Simulation summary

G0W0@ωB97X-D3(BJ)//ωB97X-D3(BJ) gives gaseous Pt(CO)2(CNMe) (name: dicarbonyl(methyl isocyanide)platinum) (remark: not checked against measurements) a binding energy of occupied level 7 (counted from the highest, with levels of like energy grouped) of 15.4 eV, a binding energy of occupied level 8 (counted from the highest, with levels of like energy grouped) of 15.4 eV, a binding energy of occupied level 9 (counted from the highest, with levels of like energy grouped) of 16.3 eV, a binding energy of occupied level 10 (counted from the highest, with levels of like energy grouped) of 16.9 eV, a binding energy of occupied level 11 (counted from the highest, with levels of like energy grouped) of 18.5 eV and a binding energy of occupied level 12 (counted from the highest, with levels of like energy grouped) of 18.8 eV. G0W0@ωB97X-D3(BJ)//ωB97X-D3(BJ) gives gaseous HfCl3(OtBu) (name: (tert-butoxo)trichlorohafnium) (remark: not checked against measurements) a binding energy of occupied level 7 (counted from the highest, with levels of like energy grouped) of 13.5 eV, a binding energy of occupied level 8 (counted from the highest, with levels of like energy grouped) of 13.7 eV, a binding energy of occupied level 9 (counted from the highest, with levels of like energy grouped) of 14.1 eV, a binding energy of occupied level 10 (counted from the highest, with levels of like energy grouped) of 14.6 eV, a binding energy of occupied level 11 (counted from the highest, with levels of like energy grouped) of 16.0 eV and a binding energy of occupied level 12 (counted from the highest, with levels of like energy grouped) of 16.6 eV. G0W0@ωB97X-D3(BJ)//ωB97X-D3(BJ) gives gaseous AlMe(tBu) (name: (tert-butyl)(methyl)aluminium) (remark: not checked against measurements) a binding energy of occupied level 7 (counted from the highest, with levels of like energy grouped) of 13.1 eV, a binding energy of occupied level 8 (counted from the highest, with levels of like energy grouped) of 13.6 eV, a binding energy of occupied level 9 (counted from the highest, with levels of like energy grouped) of 13.9 eV, a binding energy of occupied level 10 (counted from the highest, with levels of like energy grouped) of 15.0 eV, a binding energy of occupied level 11 (counted from the highest, with levels of like energy grouped) of 15.6 eV and a binding energy of occupied level 12 (counted from the highest, with levels of like energy grouped) of 17.9 eV. G0W0@ωB97X-D3(BJ)//ωB97X-D3(BJ) predicts that gaseous Ti(iPr)(OMe)3 (name: isopropyltrimethoxotitanium) (remark: not checked against measurements) has a binding energy of occupied level 7 (counted from the highest, with levels of like energy grouped) of 13.7 eV, a binding energy of occupied level 8 (counted from the highest, with levels of like energy grouped) of 14.4 eV, a binding energy of occupied level 9 (counted from the highest, with levels of like energy grouped) of 14.9 eV, a binding energy of occupied level 10 (counted from the highest, with levels of like energy grouped) of 15.1 eV, a binding energy of occupied level 11 (counted from the highest, with levels of like energy grouped) of 15.2 eV and a binding energy of occupied level 12 (counted from the highest, with levels of like energy grouped) of 15.4 eV. G0W0@ωB97X-D3(BJ)//ωB97X-D3(BJ) predicts that gaseous Ta(NtBu)(NEt2)2 (name: (tert-butylimido)bis(diethylamido)tantalum) (remark: not checked against measurements) has a binding energy of occupied level 7 (counted from the highest, with levels of like energy grouped) of 11.6 eV, a binding energy of occupied level 8 (counted from the highest, with levels of like energy grouped) of 11.7 eV, a binding energy of occupied level 9 (counted from the highest, with levels of like energy grouped) of 12.2 eV, a binding energy of occupied level 10 (counted from the highest, with levels of like energy grouped) of 12.6 eV, a binding energy of occupied level 11 (counted from the highest, with levels of like energy grouped) of 12.9 eV and a binding energy of occupied level 12 (counted from the highest, with levels of like energy grouped) of 13.2 eV. G0W0@ωB97X-D3(BJ)//ωB97X-D3(BJ) gives gaseous Mo(Me-amd)2 (name: bis(N,N'-dimethylacetamidinato)molybdenum) (remark: not checked against measurements) a binding energy of occupied level 7 (counted from the highest, with levels of like energy grouped) of 8.5 eV, a binding energy of occupied level 8 (counted from the highest, with levels of like energy grouped) of 9.2 eV, a binding energy of occupied level 9 (counted from the highest, with levels of like energy grouped) of 10.0 eV, a binding energy of occupied level 10 (counted from the highest, with levels of like energy grouped) of 10.3 eV, a binding energy of occupied level 11 (counted from the highest, with levels of like energy grouped) of 10.6 eV and a binding energy of occupied level 12 (counted from the highest, with levels of like energy grouped) of 11.2 eV. G0W0@ωB97X-D3(BJ)//ωB97X-D3(BJ) predicts that gaseous FeBr2(CO)4 (name: dibromotetracarbonyliron) (remark: not checked against measurements) has a binding energy of occupied level 7 (counted from the highest, with levels of like energy grouped) of 15.8 eV, a binding energy of occupied level 8 (counted from the highest, with levels of like energy grouped) of 16.1 eV, a binding energy of occupied level 9 (counted from the highest, with levels of like energy grouped) of 17.4 eV, a binding energy of occupied level 10 (counted from the highest, with levels of like energy grouped) of 17.7 eV, a binding energy of occupied level 11 (counted from the highest, with levels of like energy grouped) of 18.2 eV and a binding energy of occupied level 12 (counted from the highest, with levels of like energy grouped) of 20.2 eV. G0W0@ωB97X-D3(BJ)//ωB97X-D3(BJ) predicts that gaseous SeO2Cl (name: chlorodioxoselenium) (remark: not checked against measurements) has a binding energy of occupied level 7 (counted from the highest, with levels of like energy grouped) of 13.3 eV, a binding energy of occupied level 8 (counted from the highest, with levels of like energy grouped) of 13.5 eV, a binding energy of occupied level 9 (counted from the highest, with levels of like energy grouped) of 15.4 eV, a binding energy of occupied level 10 (counted from the highest, with levels of like energy grouped) of 15.6 eV, a binding energy of occupied level 11 (counted from the highest, with levels of like energy grouped) of 16.2 eV and a binding energy of occupied level 12 (counted from the highest, with levels of like energy grouped) of 16.3 eV. G0W0@ωB97X-D3(BJ)//ωB97X-D3(BJ) predicts that gaseous SeO2Br2 (name: dibromodioxoselenium) has a binding energy of occupied level 7 (counted from the highest, with levels of like energy grouped) of 12.8 eV, a binding energy of occupied level 8 (counted from the highest, with levels of like energy grouped) of 15.7 eV, a binding energy of occupied level 9 (counted from the highest, with levels of like energy grouped) of 16.3 eV and a binding energy of occupied level 10 (counted from the highest, with levels of like energy grouped) of 16.6 eV. G0W0@ωB97X-D3(BJ)//ωB97X-D3(BJ) predicts that gaseous Bi(SiH3)2 (name: bis(silyl)bismuth) (remark: not checked against measurements) has a binding energy of occupied level 7 (counted from the highest, with levels of like energy grouped) of 12.8 eV, a binding energy of occupied level 8 (counted from the highest, with levels of like energy grouped) of 16.4 eV, a binding energy of occupied level 9 (counted from the highest, with levels of like energy grouped) of 16.8 eV, a binding energy of occupied level 10 (counted from the highest, with levels of like energy grouped) of 17.6 eV, a binding energy of occupied level 11 (counted from the highest, with levels of like energy grouped) of 18.9 eV and a binding energy of occupied level 12 (counted from the highest, with levels of like energy grouped) of 19.4 eV. G0W0@ωB97X-D3(BJ)//ωB97X-D3(BJ) predicts that gaseous IrO(OH)2 (name: dihydroxooxoiridium) (remark: not checked against measurements) has a binding energy of occupied level 7 (counted from the highest, with levels of like energy grouped) of 12.9 eV, a binding energy of occupied level 8 (counted from the highest, with levels of like energy grouped) of 13.3 eV, a binding energy of occupied level 9 (counted from the highest, with levels of like energy grouped) of 14.7 eV, a binding energy of occupied level 10 (counted from the highest, with levels of like energy grouped) of 15.2 eV, a binding energy of occupied level 11 (counted from the highest, with levels of like energy grouped) of 15.5 eV and a binding energy of occupied level 12 (counted from the highest, with levels of like energy grouped) of 15.9 eV. G0W0@ωB97X-D3(BJ)//ωB97X-D3(BJ) gives gaseous ZrCl3(NCO) (name: trichloro(isocyanato)zirconium) (remark: not checked against measurements) a binding energy of occupied level 7 (counted from the highest, with levels of like energy grouped) of 16.4 eV, a binding energy of occupied level 8 (counted from the highest, with levels of like energy grouped) of 16.8 eV, a binding energy of occupied level 9 (counted from the highest, with levels of like energy grouped) of 18.2 eV, a binding energy of occupied level 10 (counted from the highest, with levels of like energy grouped) of 24.8 eV, a binding energy of occupied level 11 (counted from the highest, with levels of like energy grouped) of 29.0 eV and a binding energy of occupied level 12 (counted from the highest, with levels of like energy grouped) of 34.6 eV.